At the HSE06+SOC level, ZrS₂ (P6₃mc, no. 186) shows an a-axis Seebeck coefficient αa (undoped, T = 900 K) of -602 μV/K and an undoped thermopower at 900 K with ∇T along c of 1053 μV/K. According to HSE06+SOC, KBa₄Sb₃O (I4/mcm, no. 140) has a relaxation-time-normalized electrical conductivity of the undoped crystal at 900 K of 0.0014 ×10¹⁸ per Ω m s. At the r²SCAN+rVV10 and r²SCAN level, Cu2WTe4 (P-42m) shows a highest longitudinal piezoelectric constant e of 0.07 C/m², a largest longitudinal piezoelectric charge coefficient of 2.1 pC/N, a largest shear piezoelectric strain coefficient of 6.7 pC/N, an absolute hydrostatic piezoelectric constant dh of 0.0 pC/N, a maximum longitudinal piezoelectric voltage coefficient g33* of 24.5 mV m/N and a max. thickness-mode k² of 0.2 %. At the r²SCAN+rVV10 and r²SCAN level, Ba6AsP3 (R3) (remark: signs depend on the cell's orientation) shows a piezoelectric matrix element d11 (strain-charge form) of -0.9 pC/N, a piezoelectric matrix element d14 (strain-charge form) of 0.5 pC/N, a piezoelectric matrix element d15 (strain-charge form) of 5.3 pC/N, a piezoelectric matrix element d22 (strain-charge form) of 0.1 pC/N, a piezoelectric matrix element d31 (strain-charge form) of -1.4 pC/N and a piezoelectric matrix element d33 (strain-charge form) of 5.4 pC/N.